First-principles data

Ca5Zn2Al in Fmmm, orthorhombic, Sn_Zn center, 1 in every 8 substituted; SevenNet-l3i5 (machine-learned potential); energy of substitution: -1.1 eV
TaMoS2Se2 in Pmc2_1, orthorhombic, freestanding sheet, 1-layer; r2SCAN+D3(BJ); mean distance to the closest neighbouring atom: 2.463 Å; height difference Δz between the highest and lowest atoms: 3.414 Å; unit-cell parameter a: 3.330 Å; length of lattice vector b: 5.759 Å
HfZr2 in P6/mmm, (10-10) surface, 8.6 Å film; HISS; electronic density of states near the Fermi level (within about 0.2 eV): 0.828 states/eV per atom
Ti7As2S2 in Imm2, O substituting for S, 1 in 6; HSE06; electronic density of states near the Fermi level (within about 0.4 eV): 0.428 states/eV per atom
MoRuCoSi3 in R3m, rhombohedral, substitutional vanadium on the molybdenum site (4-fold site), 1 in every 6 substituted; MACE-MPA-0 (machine-learned potential); energy of substitution: -0.8 eV
Hf2In5 in P4/mbm, tetragonal, (100) surface plane, 10.2-Å-thick slab; TASK; electronic density of states near the Fermi level (within about 0.2 eV): 0.586 states/eV per atom
LaPS in Pnma, orthorhombic, Si_P center, 1 in every 8 substituted; PBEsol+D3 (remark: doubtful); total spin magnetic moment of the cell: 0.247 Bohr magnetons; maximum local spin moment: 0.080 Bohr magnetons
Na2YAgI6 in R3, rhombohedral, Na_i⁰ center, pure-element reservoirs, 30-atom supercell; vdW-DF2 (remark: doubtful: it includes the strain energy of another functional's geometry); formation enthalpy: -0.3 eV
MgMnSi in P4/nmm, tetragonal, (100) surface plane, 7.6-Å-thick slab; BEEF-vdW (remark: doubtful: it includes the strain energy of another functional's geometry); surface energy: 1.6 J m⁻²
RuPt in P-6m2, hexagonal, (11-20) surface plane, 4.1-Å-thick slab; rMS-RPBEl; WF: 4.9 eV
Mn2NiO8, freestanding sheet; GAM; maximum local spin moment: 1.365 Bohr magnetons
MgAu8Al2 in C2/m, monoclinic; r²SCAN (remark: doubtful: it includes the strain energy of another functional's geometry); formation energy from the elements: -0.3 eV/atom
Pt4Cu3Al3 in P1, triclinic; LDA; electronic density of states near the Fermi level (within about 0.4 eV): 0.392 states/eV per atom
In3AlAs2Sb2 in R3m, rhombohedral, Ge_In center (next to 1 As and 3 Sb), 1 in every 12 substituted; MS1 (remark: doubtful: it includes the strain energy of another functional's geometry); energy of substitution: 0.8 eV
Sc5AuCu4 in P4/mmm, tetragonal, (101) surface plane, 12.7-Å-thick slab; HSE06; WF: 3.6 eV
RbK2Mn2F7 in I4/mmm, Al substituting for Mn, 1 in 4; r²SCAN (remark: not the ground state); unit-cell parameter a: 4.209 Å; lattice constant c: 21.37 Å; mean dopant-site bond length (CN = 6): 1.824 Å; per-atom volume change ΔV/V0: -0.857 %